First-principles data

We ran DFT-r2SCAN on a famatinite In0.25Ga0.75As(110) slab and found that its surface energy is 0.67 J/m². We ran DFT-r2SCAN on Be2Si2C3 (space group I-4m2) and found that its volume is 8.8 Å³ per atom. When Y3Si6N11 (space group P4bm) is calculated with DFT-HSE06, the calculated least direct gap is 4.34 eV. When Al13Co15 (space group R-3) is calculated with DFT-r2SCAN (remark: the magnetic order is undecided), the largest atomic moment is 2.23 μB, the magnetisation is 0.00 T, the size of the spin polarisation at Fermi level is 0.00 % and the lead of parallel spins over the best other order is -4 meV per magnetic atom. We ran DFT-r2SCAN on L11 AgPt and found that its bulk modulus is 181 GPa. When Ta2Hf2C2AsP (space group P-6m2) is calculated with DFT-r2SCAN, the formation energy is -1.00 eV per atom. We ran r2SCAN+rVV10 on LaInBiSb (space group P21/m) and found that its magnetic moment is 0.00 μB per atom. When Hf2YCsO6 (space group P-31m) is calculated with r2SCAN0, the volume is 20.2 Å³ per atom. When Te4O9 (space group P-3) is calculated with HSE06+D3, the magnetic moment is 0.00 μB per atom. We ran DFT-r2SCAN on CrUTiO6 (space group P312) and found that its volume is 11.5 Å³ per atom. We ran DFT-r2SCAN on the (001) surface of NiPtAl2Si2 (space group P-4m2) (no spin) and found that its surface energy is 1.81 J/m². We ran DFT-r2SCAN on Ga2NiLi4 (space group R-3m) and found that its shear modulus is 32 GPa and its Young's modulus is 78 GPa.